Relaxed structures from a DFT study of Si2H6 adsorbed on Si-terminated Mo3Si(110) precovered with 3.0 CO per nm²

They can include metastable forms and reference structures, such as a clean host or a free molecule. Learned potentials proposed many of the starting structures, and made any amorphous part.

A slab (C4H6Mo48O4Si26), relaxed in rev-vdW-DF2 with the first 32 atoms held:
88
Lattice="11.9807 0 0 -3.9936 11.2955 0 0 0 25" pbc="T T F"
Si 5.99 0 6
Si 9.984 1.412 6
Si 1.997 2.824 6
Si 5.99 4.236 6
Si -1.997 5.648 6
Si 1.997 7.06 6
Si 5.99 8.472 6
Si -1.997 9.884 6
Mo 0.499 0.706 6.865
Mo 3.494 0.706 6.865
Mo -0.499 3.53 6.865
Mo 8.486 3.53 6.865
Mo 4.493 6.354 6.865
Mo 7.488 6.354 6.865
Mo 0.499 9.178 6.865
Mo 3.494 9.178 6.865
Mo 7.987 0.706 7.729
Mo 5.99 2.118 7.729
Mo 3.994 3.53 7.729
Mo 1.997 4.942 7.729
Mo 0 6.354 7.729
Mo -1.997 7.766 7.729
Mo 7.987 9.178 7.729
Mo 5.99 10.589 7.729
Mo 1.498 2.118 8.594
Mo 10.483 2.118 8.594
Mo 6.489 4.942 8.594
Mo 9.485 4.942 8.594
Mo 2.496 7.766 8.594
Mo 5.491 7.766 8.594
Mo -1.498 10.589 8.594
Mo 1.498 10.589 8.594
Si 3.985 1.419 9.424
Si 7.986 2.825 9.423
Si -0.001 4.237 9.438
Si 3.988 5.653 9.429
Si 7.989 7.056 9.431
Si 3.993 9.883 9.426
Si -3.98 11.29 9.433
Si 0.009 8.47 9.463
Mo 9.457 0.601 10.311
Mo 6.518 0.814 10.315
Mo 5.389 3.473 10.311
Mo 2.542 3.606 10.32
Mo 1.444 6.275 10.326
Mo -1.458 6.436 10.306
Mo -2.522 9.09 10.32
Mo 6.59 9.232 10.303
Mo 9.983 3.512 11.149
Mo 7.957 4.915 11.133
Mo 5.986 6.351 11.14
Mo 4.016 7.787 11.133
Mo 1.999 9.203 11.147
Mo 0.012 10.609 11.138
Mo 2.002 0.708 11.161
Mo -0.001 2.111 11.153
Mo 7.548 2.203 12.071
Mo 4.428 10.514 12.076
Mo 0.394 4.835 12.215
Mo 3.583 5.101 12.248
Mo 8.384 7.621 12.242
Mo 7.598 10.729 12.242
Mo 4.382 1.989 12.262
Mo -0.384 7.831 12.323
Si 9.965 5.684 12.618
Si 2.016 7.057 12.646
Si 6.043 0.061 12.691
Si 9.922 1.354 12.686
Si 2.033 2.918 12.675
Si 5.94 4.145 12.669
Si 6.032 8.575 12.661
Si -2.021 9.837 12.694
H 0.504 4.804 14.05
C 4.489 1.971 14.286
C 3.563 5.074 14.27
C 8.268 7.579 14.258
C 7.556 10.737 14.261
Si -0.075 6.338 14.4
H -1.604 10.301 14.43
Si -0.529 9.113 14.547
H 0.68 9.941 14.855
H -1.244 5.971 15.274
O 4.524 1.944 15.441
O 3.57 5.067 15.426
H 1.037 6.604 15.383
O 8.192 7.534 15.412
O 7.571 10.759 15.417
H -1.089 8.545 15.817

A slab (C4H6Mo48O4Si26), relaxed in rev-vdW-DF2 with the first 32 atoms held:
88
Lattice="11.9807 0 0 -3.9936 11.2955 0 0 0 25" pbc="T T F"
Si 5.99 0 6
Si 9.984 1.412 6
Si 1.997 2.824 6
Si 5.99 4.236 6
Si -1.997 5.648 6
Si 1.997 7.06 6
Si 5.99 8.472 6
Si -1.997 9.884 6
Mo 0.499 0.706 6.865
Mo 3.494 0.706 6.865
Mo -0.499 3.53 6.865
Mo 8.486 3.53 6.865
Mo 4.493 6.354 6.865
Mo 7.488 6.354 6.865
Mo 0.499 9.178 6.865
Mo 3.494 9.178 6.865
Mo 7.987 0.706 7.729
Mo 5.99 2.118 7.729
Mo 3.994 3.53 7.729
Mo 1.997 4.942 7.729
Mo 0 6.354 7.729
Mo -1.997 7.766 7.729
Mo 7.987 9.178 7.729
Mo 5.99 10.589 7.729
Mo 1.498 2.118 8.594
Mo 10.483 2.118 8.594
Mo 6.489 4.942 8.594
Mo 9.485 4.942 8.594
Mo 2.496 7.766 8.594
Mo 5.491 7.766 8.594
Mo -1.498 10.589 8.594
Mo 1.498 10.589 8.594
Si 3.985 1.414 9.424
Si 7.991 2.816 9.422
Si 0.001 4.238 9.435
Si 3.995 5.649 9.429
Si 7.987 7.057 9.43
Si 3.991 9.882 9.428
Si -3.987 11.294 9.441
Si 0.002 8.478 9.453
Mo 9.431 0.626 10.317
Mo 6.511 0.802 10.312
Mo 5.463 3.423 10.311
Mo 2.553 3.606 10.321
Mo 1.407 6.294 10.316
Mo -1.463 6.445 10.308
Mo -2.527 9.094 10.32
Mo 6.586 9.23 10.305
Mo 9.991 3.529 11.15
Mo 7.97 4.916 11.131
Mo 5.988 6.339 11.141
Mo 4.005 7.772 11.125
Mo 1.986 9.184 11.147
Mo 0.004 10.605 11.143
Mo 1.999 0.709 11.162
Mo 0.005 2.122 11.158
Mo 3.575 5.063 12.044
Mo 4.408 10.472 12.032
Mo 0.416 4.857 12.237
Mo 8.381 7.62 12.238
Mo 4.381 1.998 12.262
Mo 7.588 2.234 12.26
Mo -0.387 7.847 12.309
Mo 7.576 10.723 12.263
Si -2.004 5.691 12.626
Si 6.056 0.069 12.676
Si 9.953 1.363 12.672
Si 2.022 2.906 12.687
Si 5.922 4.161 12.672
Si 2.026 7.01 12.656
Si 6.026 8.564 12.657
Si -2.03 9.846 12.697
H 0.515 4.818 14.071
C 4.356 2.064 14.288
C 7.594 2.171 14.286
C 8.257 7.544 14.252
C 7.537 10.684 14.279
Si -0.056 6.356 14.405
H -1.621 10.307 14.425
Si -0.568 9.101 14.558
H 0.64 9.915 14.897
H -1.229 5.996 15.277
O 4.338 2.07 15.444
O 7.603 2.164 15.442
H 1.055 6.649 15.383
O 8.169 7.477 15.404
O 7.554 10.681 15.436
H -1.17 8.533 15.807

A slab (C4H6Mo48O4Si26), relaxed in rev-vdW-DF2 with the first 32 atoms held:
88
Lattice="11.9807 0 0 -3.9936 11.2955 0 0 0 25" pbc="T T F"
Si 5.99 0 6
Si 9.984 1.412 6
Si 1.997 2.824 6
Si 5.99 4.236 6
Si -1.997 5.648 6
Si 1.997 7.06 6
Si 5.99 8.472 6
Si -1.997 9.884 6
Mo 0.499 0.706 6.865
Mo 3.494 0.706 6.865
Mo -0.499 3.53 6.865
Mo 8.486 3.53 6.865
Mo 4.493 6.354 6.865
Mo 7.488 6.354 6.865
Mo 0.499 9.178 6.865
Mo 3.494 9.178 6.865
Mo 7.987 0.706 7.729
Mo 5.99 2.118 7.729
Mo 3.994 3.53 7.729
Mo 1.997 4.942 7.729
Mo 0 6.354 7.729
Mo -1.997 7.766 7.729
Mo 7.987 9.178 7.729
Mo 5.99 10.589 7.729
Mo 1.498 2.118 8.594
Mo 10.483 2.118 8.594
Mo 6.489 4.942 8.594
Mo 9.485 4.942 8.594
Mo 2.496 7.766 8.594
Mo 5.491 7.766 8.594
Mo -1.498 10.589 8.594
Mo 1.498 10.589 8.594
Si 0.004 0.008 9.432
Si 3.989 1.411 9.437
Si 7.979 2.828 9.427
Si 0.006 4.227 9.426
Si 3.999 5.645 9.437
Si 7.983 7.057 9.427
Si 0.014 8.462 9.447
Si 3.984 9.896 9.423
Mo 9.384 0.661 10.312
Mo 6.525 0.784 10.322
Mo 5.433 3.457 10.323
Mo 2.556 3.593 10.321
Mo 1.46 6.262 10.325
Mo -1.402 6.414 10.302
Mo -2.51 9.059 10.314
Mo 6.518 9.293 10.305
Mo 9.992 3.537 11.145
Mo 7.981 4.946 11.134
Mo 4.012 7.787 11.127
Mo -0.003 10.578 11.136
Mo 1.988 0.684 11.153
Mo -0.006 2.109 11.16
Mo 5.997 6.378 11.152
Mo 1.989 9.177 11.153
Mo 8.422 7.702 12.064
Mo 7.554 10.67 12.064
Mo 7.584 2.274 12.233
Mo 0.395 4.822 12.204
Mo 4.381 1.973 12.259
Mo 3.587 5.085 12.267
Mo -0.39 7.814 12.337
Mo 4.388 10.462 12.262
Si -2.023 5.724 12.63
Si 6.027 0.065 12.668
Si 9.938 1.323 12.664
Si 2.036 2.903 12.665
Si 5.938 4.181 12.661
Si 2.022 7.041 12.654
Si 6.046 8.541 12.685
Si -2.034 9.842 12.718
H 0.509 4.771 14.041
C 4.402 1.956 14.28
C 7.616 2.283 14.258
C 3.539 5.051 14.284
C 4.489 10.451 14.285
Si -0.06 6.302 14.407
H -1.669 10.301 14.369
Si -0.647 9.027 14.574
H 0.549 9.807 15.027
H -1.221 5.915 15.283
O 4.399 1.929 15.436
O 7.645 2.305 15.413
O 3.532 5.039 15.441
H 1.06 6.567 15.382
O 4.519 10.431 15.44
H -1.396 8.51 15.766

A slab (C4H6Mo48O4Si26), relaxed in rev-vdW-DF2 with the first 32 atoms held:
88
Lattice="11.9807 0 0 -3.9936 11.2955 0 0 0 25" pbc="T T F"
Si 5.99 0 6
Si 9.984 1.412 6
Si 1.997 2.824 6
Si 5.99 4.236 6
Si -1.997 5.648 6
Si 1.997 7.06 6
Si 5.99 8.472 6
Si -1.997 9.884 6
Mo 0.499 0.706 6.865
Mo 3.494 0.706 6.865
Mo -0.499 3.53 6.865
Mo 8.486 3.53 6.865
Mo 4.493 6.354 6.865
Mo 7.488 6.354 6.865
Mo 0.499 9.178 6.865
Mo 3.494 9.178 6.865
Mo 7.987 0.706 7.729
Mo 5.99 2.118 7.729
Mo 3.994 3.53 7.729
Mo 1.997 4.942 7.729
Mo 0 6.354 7.729
Mo -1.997 7.766 7.729
Mo 7.987 9.178 7.729
Mo 5.99 10.589 7.729
Mo 1.498 2.118 8.594
Mo 10.483 2.118 8.594
Mo 6.489 4.942 8.594
Mo 9.485 4.942 8.594
Mo 2.496 7.766 8.594
Mo 5.491 7.766 8.594
Mo -1.498 10.589 8.594
Mo 1.498 10.589 8.594
Si 0.004 0.003 9.428
Si 3.995 1.407 9.428
Si 7.983 2.83 9.428
Si 0 4.237 9.428
Si 3.996 5.648 9.437
Si 7.981 7.06 9.43
Si 0.004 8.461 9.425
Si 3.993 9.887 9.435
Mo 9.394 0.645 10.317
Mo 6.534 0.792 10.324
Mo 5.443 3.453 10.32
Mo 2.593 3.584 10.313
Mo 1.447 6.274 10.323
Mo -1.474 6.448 10.315
Mo -2.523 9.072 10.309
Mo 6.545 9.26 10.32
Mo 2 0.693 11.143
Mo 0.017 2.13 11.123
Mo 9.974 3.537 11.147
Mo -0.011 10.566 11.131
Mo 7.981 4.945 11.159
Mo 5.99 6.357 11.157
Mo 4.001 7.774 11.157
Mo 2.004 9.175 11.152
Mo 0.415 4.819 12.033
Mo 7.578 10.706 12.038
Mo 4.398 1.966 12.243
Mo 7.591 2.227 12.223
Mo 3.579 5.069 12.277
Mo 8.376 7.646 12.26
Mo -0.396 7.879 12.264
Mo 4.406 10.516 12.267
Si 5.984 0.026 12.647
Si 10.018 1.355 12.639
Si 2.037 2.906 12.666
Si 5.942 4.152 12.673
Si -1.933 5.716 12.676
Si 1.971 7.012 12.674
Si 6.013 8.553 12.683
Si -2.06 9.805 12.672
H 7.49 2.31 14.048
H 4.562 10.431 14.081
C 4.42 1.983 14.263
C 3.46 5.059 14.299
C 8.341 7.73 14.285
C -0.387 7.801 14.289
Si 8.068 0.744 14.407
H 6.87 0.451 15.272
O 4.423 1.98 15.42
O -0.377 7.785 15.444
O 8.315 7.75 15.44
H 10.598 2.451 15.519
O 3.421 5.068 15.454
H 10.826 0.042 15.858
Si 9.875 1.195 15.889
H 9.323 1.351 17.27

A slab (C4H6Mo48O4Si26), relaxed in rev-vdW-DF2 with the first 32 atoms held:
88
Lattice="11.9807 0 0 -3.9936 11.2955 0 0 0 25" pbc="T T F"
Si 5.99 0 6
Si 9.984 1.412 6
Si 1.997 2.824 6
Si 5.99 4.236 6
Si -1.997 5.648 6
Si 1.997 7.06 6
Si 5.99 8.472 6
Si -1.997 9.884 6
Mo 0.499 0.706 6.865
Mo 3.494 0.706 6.865
Mo -0.499 3.53 6.865
Mo 8.486 3.53 6.865
Mo 4.493 6.354 6.865
Mo 7.488 6.354 6.865
Mo 0.499 9.178 6.865
Mo 3.494 9.178 6.865
Mo 7.987 0.706 7.729
Mo 5.99 2.118 7.729
Mo 3.994 3.53 7.729
Mo 1.997 4.942 7.729
Mo 0 6.354 7.729
Mo -1.997 7.766 7.729
Mo 7.987 9.178 7.729
Mo 5.99 10.589 7.729
Mo 1.498 2.118 8.594
Mo 10.483 2.118 8.594
Mo 6.489 4.942 8.594
Mo 9.485 4.942 8.594
Mo 2.496 7.766 8.594
Mo 5.491 7.766 8.594
Mo -1.498 10.589 8.594
Mo 1.498 10.589 8.594
Si 3.994 1.412 9.434
Si 7.985 2.817 9.446
Si -0.007 4.231 9.42
Si 3.988 5.644 9.446
Si 7.986 7.057 9.427
Si -0.006 8.473 9.434
Si 3.991 9.876 9.42
Si -3.99 11.29 9.434
Mo 9.45 0.616 10.311
Mo 6.585 0.755 10.316
Mo 5.431 3.445 10.333
Mo 2.51 3.636 10.316
Mo 1.424 6.291 10.311
Mo -1.413 6.406 10.316
Mo -2.552 9.098 10.322
Mo 6.511 9.275 10.316
Mo 1.992 0.709 11.144
Mo 0.006 2.114 11.142
Mo 8.002 4.948 11.136
Mo 5.991 6.37 11.136
Mo 1.991 9.182 11.142
Mo 0.005 10.585 11.143
Mo 9.98 3.518 11.151
Mo 3.983 7.758 11.151
Mo 4.391 1.974 12.03
Mo 8.394 7.635 12.037
Mo 7.617 2.23 12.226
Mo 0.397 4.793 12.225
Mo 3.558 5.1 12.226
Mo 4.386 10.443 12.225
Mo -0.434 7.896 12.282
Mo 7.59 10.694 12.282
Si 6.02 0.086 12.684
Si 9.966 1.319 12.653
Si 2.068 2.881 12.684
Si 5.977 4.216 12.677
Si -1.961 5.731 12.675
Si 1.916 7.012 12.653
Si 6.057 8.532 12.675
Si -2.025 9.843 12.668
H 7.97 1.992 13.989
H 3.216 5.353 13.99
C 0.428 4.761 14.245
C 4.347 10.461 14.245
C -0.595 7.869 14.299
C 7.619 10.53 14.299
Si 7.042 3.279 14.576
Si 4.738 4.906 14.576
H 8.09 4.146 15.195
H 5.205 6.183 15.197
O 0.44 4.732 15.402
O 4.317 10.463 15.402
O -0.657 7.862 15.454
O 7.634 10.468 15.454
H 6.306 2.486 15.599
H 4.236 3.946 15.598

A slab (C4H6Mo48O4Si26), relaxed in rev-vdW-DF2 with the first 32 atoms held:
88
Lattice="11.9807 0 0 -3.9936 11.2955 0 0 0 25" pbc="T T F"
Si 5.99 0 6
Si 9.984 1.412 6
Si 1.997 2.824 6
Si 5.99 4.236 6
Si -1.997 5.648 6
Si 1.997 7.06 6
Si 5.99 8.472 6
Si -1.997 9.884 6
Mo 0.499 0.706 6.865
Mo 3.494 0.706 6.865
Mo -0.499 3.53 6.865
Mo 8.486 3.53 6.865
Mo 4.493 6.354 6.865
Mo 7.488 6.354 6.865
Mo 0.499 9.178 6.865
Mo 3.494 9.178 6.865
Mo 7.987 0.706 7.729
Mo 5.99 2.118 7.729
Mo 3.994 3.53 7.729
Mo 1.997 4.942 7.729
Mo 0 6.354 7.729
Mo -1.997 7.766 7.729
Mo 7.987 9.178 7.729
Mo 5.99 10.589 7.729
Mo 1.498 2.118 8.594
Mo 10.483 2.118 8.594
Mo 6.489 4.942 8.594
Mo 9.485 4.942 8.594
Mo 2.496 7.766 8.594
Mo 5.491 7.766 8.594
Mo -1.498 10.589 8.594
Mo 1.498 10.589 8.594
Si 0.006 0.003 9.433
Si 3.988 1.416 9.433
Si 7.985 2.826 9.424
Si 0.002 4.235 9.44
Si 3.995 5.655 9.436
Si 7.992 7.055 9.432
Si 0.005 8.476 9.426
Si 3.99 9.88 9.434
Mo 9.396 0.639 10.314
Mo 6.518 0.814 10.318
Mo 5.461 3.436 10.313
Mo 2.546 3.61 10.323
Mo 1.407 6.302 10.314
Mo -1.446 6.421 10.323
Mo -2.515 9.07 10.31
Mo 6.582 9.24 10.315
Mo -0.014 2.109 11.15
Mo 9.976 3.523 11.136
Mo 7.987 4.931 11.139
Mo 5.997 6.351 11.145
Mo 4 7.775 11.149
Mo 0.005 10.602 11.147
Mo 1.991 0.697 11.154
Mo 2.006 9.197 11.151
Mo 3.573 5.058 12.041
Mo 4.438 10.5 12.078
Mo 7.539 10.67 12.084
Mo 7.571 2.239 12.24
Mo -0.392 7.916 12.219
Mo 4.388 1.998 12.262
Mo 0.412 4.81 12.277
Mo 8.396 7.62 12.254
Si 6.06 0.075 12.68
Si 9.947 1.341 12.678
Si 2.021 2.869 12.674
Si 5.922 4.172 12.673
Si -1.952 5.696 12.672
Si 1.963 6.975 12.665
Si 6.027 8.542 12.684
Si -2.071 9.815 12.664
H 7.349 1.899 14.024
C -0.374 7.959 14.244
C 4.416 2.059 14.285
C 0.483 4.826 14.298
C 8.359 7.682 14.278
H 8.927 4.164 14.544
Si 8.198 2.922 14.959
O 4.434 2.063 15.441
O 8.331 7.688 15.434
O -0.352 7.998 15.399
O 0.493 4.816 15.455
H 11.01 1.56 15.639
H 7.034 3.343 15.802
H 9.122 0.08 16.055
Si 9.615 1.485 16.17
H 9.618 1.901 17.605

A slab (C4H6Mo48O4Si26), relaxed in rev-vdW-DF2 with the first 32 atoms held:
88
Lattice="11.9807 0 0 -3.9936 11.2955 0 0 0 27.5" pbc="T T F"
Si 5.99 0 6
Si 9.984 1.412 6
Si 1.997 2.824 6
Si 5.99 4.236 6
Si -1.997 5.648 6
Si 1.997 7.06 6
Si 5.99 8.472 6
Si -1.997 9.884 6
Mo 0.499 0.706 6.865
Mo 3.494 0.706 6.865
Mo -0.499 3.53 6.865
Mo 8.486 3.53 6.865
Mo 4.493 6.354 6.865
Mo 7.488 6.354 6.865
Mo 0.499 9.178 6.865
Mo 3.494 9.178 6.865
Mo 7.987 0.706 7.729
Mo 5.99 2.118 7.729
Mo 3.994 3.53 7.729
Mo 1.997 4.942 7.729
Mo 0 6.354 7.729
Mo -1.997 7.766 7.729
Mo 7.987 9.178 7.729
Mo 5.99 10.589 7.729
Mo 1.498 2.118 8.594
Mo 10.483 2.118 8.594
Mo 6.489 4.942 8.594
Mo 9.485 4.942 8.594
Mo 2.496 7.766 8.594
Mo 5.491 7.766 8.594
Mo -1.498 10.589 8.594
Mo 1.498 10.589 8.594
Si 0.003 0.003 9.43
Si 3.99 1.409 9.43
Si 7.991 2.83 9.441
Si -0.004 4.23 9.441
Si 3.997 5.651 9.43
Si 7.984 7.056 9.43
Si 0.004 8.478 9.441
Si 3.99 9.878 9.442
Mo 9.455 0.603 10.316
Mo 6.519 0.809 10.316
Mo 5.406 3.472 10.312
Mo 2.581 3.588 10.312
Mo 1.468 6.251 10.316
Mo -1.468 6.456 10.316
Mo -2.581 9.12 10.311
Mo 6.574 9.235 10.311
Mo 1.997 0.706 11.151
Mo 0.005 2.121 11.153
Mo 9.984 3.53 11.154
Mo 7.982 4.939 11.153
Mo 5.99 6.354 11.152
Mo 3.999 7.768 11.153
Mo 1.997 9.178 11.154
Mo -0.005 10.586 11.153
Mo 7.552 2.197 12.082
Mo 0.434 4.864 12.082
Mo -0.434 7.844 12.081
Mo 4.429 10.512 12.082
Mo 4.394 1.978 12.244
Mo 3.591 5.08 12.245
Mo 8.389 7.627 12.243
Mo 7.587 10.731 12.243
Si 6.048 0.052 12.684
Si 9.926 1.36 12.684
Si 2.035 2.916 12.673
Si 5.951 4.143 12.674
Si -1.94 5.7 12.685
Si 1.94 7.008 12.685
Si 6.03 8.565 12.673
Si -2.035 9.791 12.671
C 4.438 1.952 14.272
C 3.529 5.095 14.272
C 8.442 7.611 14.27
C 7.549 10.77 14.27
O 4.441 1.924 15.427
O 3.516 5.116 15.428
O 8.448 7.588 15.425
O 7.55 10.808 15.425
H 1.602 2.903 17.006
H 2.046 0.767 18.062
Si 1.404 2.101 18.254
H -0.063 1.898 18.453
H 3.799 3.388 19.92
Si 2.328 3.209 20.103
H 1.7 4.553 20.266
H 2.093 2.419 21.347

A slab (C4H6Mo48O4Si26), relaxed in rev-vdW-DF2 with the first 32 atoms held:
88
Lattice="11.9807 0 0 -3.9936 11.2955 0 0 0 27.5" pbc="T T F"
Si 5.99 0 6
Si 9.984 1.412 6
Si 1.997 2.824 6
Si 5.99 4.236 6
Si -1.997 5.648 6
Si 1.997 7.06 6
Si 5.99 8.472 6
Si -1.997 9.884 6
Mo 0.499 0.706 6.865
Mo 3.494 0.706 6.865
Mo -0.499 3.53 6.865
Mo 8.486 3.53 6.865
Mo 4.493 6.354 6.865
Mo 7.488 6.354 6.865
Mo 0.499 9.178 6.865
Mo 3.494 9.178 6.865
Mo 7.987 0.706 7.729
Mo 5.99 2.118 7.729
Mo 3.994 3.53 7.729
Mo 1.997 4.942 7.729
Mo 0 6.354 7.729
Mo -1.997 7.766 7.729
Mo 7.987 9.178 7.729
Mo 5.99 10.589 7.729
Mo 1.498 2.118 8.594
Mo 10.483 2.118 8.594
Mo 6.489 4.942 8.594
Mo 9.485 4.942 8.594
Mo 2.496 7.766 8.594
Mo 5.491 7.766 8.594
Mo -1.498 10.589 8.594
Mo 1.498 10.589 8.594
Si -0.004 0.014 9.428
Si 3.996 1.403 9.439
Si 7.986 2.833 9.438
Si 0.004 4.223 9.428
Si 4.003 5.643 9.437
Si 7.975 7.057 9.425
Si 0.012 8.474 9.425
Si 3.984 9.888 9.437
Mo 9.388 0.657 10.314
Mo 6.53 0.782 10.321
Mo 5.451 3.455 10.322
Mo 2.593 3.58 10.313
Mo 1.471 6.245 10.317
Mo -1.432 6.446 10.313
Mo -2.562 9.085 10.313
Mo 6.516 9.287 10.317
Mo 1.988 0.684 11.15
Mo 9.993 3.552 11.149
Mo 3.994 7.766 11.148
Mo -0.001 2.119 11.157
Mo 8.004 4.973 11.152
Mo 6 6.374 11.161
Mo 1.987 9.158 11.16
Mo -0.017 10.559 11.152
Mo 0.438 4.848 12.068
Mo 8.442 7.717 12.116
Mo -0.455 7.815 12.116
Mo 7.548 10.683 12.07
Mo 4.396 1.969 12.241
Mo 7.587 2.269 12.237
Mo 3.589 5.073 12.267
Mo 4.395 10.458 12.266
Si 6.031 0.055 12.662
Si 9.939 1.331 12.661
Si 2.041 2.905 12.66
Si 5.949 4.183 12.668
Si -1.949 5.718 12.688
Si 1.944 7.001 12.684
Si 6.043 8.532 12.686
Si -2.044 9.814 12.688
C 4.389 1.976 14.265
C 7.615 2.269 14.259
C 3.454 5.079 14.287
C 4.499 10.45 14.289
O 4.378 1.973 15.421
O 7.643 2.279 15.415
O 3.396 5.089 15.441
O 4.532 10.432 15.444
H 6.379 4.739 16.73
H 6.034 1.373 18.151
Si 6.043 4.564 18.178
H 4.573 4.754 18.347
H 8.179 2.286 18.825
Si 6.7 2.449 18.942
H 6.748 5.633 18.948
H 6.318 2.293 20.378

A slab (C4Mo48O4Si24), relaxed in rev-vdW-DF2 with the first 32 atoms held:
80
Lattice="11.9807 0 0 -3.9936 11.2955 0 0 0 25" pbc="T T F"
Si 5.99 0 6
Si 9.984 1.412 6
Si 1.997 2.824 6
Si 5.99 4.236 6
Si -1.997 5.648 6
Si 1.997 7.06 6
Si 5.99 8.472 6
Si -1.997 9.884 6
Mo 0.499 0.706 6.865
Mo 3.494 0.706 6.865
Mo -0.499 3.53 6.865
Mo 8.486 3.53 6.865
Mo 4.493 6.354 6.865
Mo 7.488 6.354 6.865
Mo 0.499 9.178 6.865
Mo 3.494 9.178 6.865
Mo 7.987 0.706 7.729
Mo 5.99 2.118 7.729
Mo 3.994 3.53 7.729
Mo 1.997 4.942 7.729
Mo 0 6.354 7.729
Mo -1.997 7.766 7.729
Mo 7.987 9.178 7.729
Mo 5.99 10.589 7.729
Mo 1.498 2.118 8.594
Mo 10.483 2.118 8.594
Mo 6.489 4.942 8.594
Mo 9.485 4.942 8.594
Mo 2.496 7.766 8.594
Mo 5.491 7.766 8.594
Mo -1.498 10.589 8.594
Mo 1.498 10.589 8.594
Si -0.004 0.014 9.428
Si 3.995 1.403 9.438
Si 7.986 2.833 9.438
Si 0.004 4.222 9.428
Si 4.003 5.643 9.437
Si 7.975 7.057 9.425
Si 0.012 8.474 9.425
Si 3.984 9.888 9.437
Mo 9.388 0.657 10.313
Mo 6.53 0.781 10.32
Mo 5.451 3.455 10.32
Mo 2.593 3.579 10.313
Mo 1.471 6.244 10.317
Mo -1.432 6.446 10.312
Mo -2.562 9.086 10.312
Mo 6.516 9.287 10.317
Mo 1.987 0.684 11.149
Mo 9.993 3.551 11.149
Mo 3.993 7.765 11.149
Mo 0 2.118 11.157
Mo 8.005 4.972 11.151
Mo 6 6.374 11.16
Mo 1.987 9.157 11.16
Mo -0.018 10.559 11.151
Mo 0.439 4.848 12.069
Mo 8.442 7.716 12.115
Mo -0.454 7.815 12.115
Mo 7.548 10.683 12.069
Mo 4.394 1.967 12.236
Mo 7.586 2.268 12.237
Mo 3.592 5.072 12.265
Mo 4.395 10.459 12.265
Si 6.032 0.055 12.661
Si 9.939 1.331 12.661
Si 2.041 2.905 12.661
Si 5.949 4.181 12.662
Si -1.949 5.717 12.688
Si 1.945 6.999 12.685
Si 6.043 8.532 12.685
Si -2.045 9.814 12.688
C 4.372 1.949 14.259
C 7.6 2.278 14.26
C 3.491 5.075 14.288
C 4.498 10.448 14.288
O 4.348 1.925 15.415
O 7.62 2.298 15.416
O 3.458 5.088 15.443
O 4.532 10.431 15.443
